Simulation summary

Mg2BiN [R-3m], (11-20) surface, 8.2 Å film | r2SCAN | DOS within ~0.2 eV of E$_{F}$: 0.416 states/eV per atom
GaHgSbTe (11$\bar{2}$0) [R3m], 6.6 Å film | N12-SX | calculated E$_{g}$: 0.9 eV
C54 titanium disilicide, Ag$_\text{Ti}$, 1 in 12 | HSE06 (remark: doubtful: it includes the strain energy of another functional's geometry) | substitution energy E$_{sub}$: 3.9 eV
Ta5W [P4/mmm], (110) surface, 9.2 Å film | vdW-DF3-opt1 | work function φ: 4.9 eV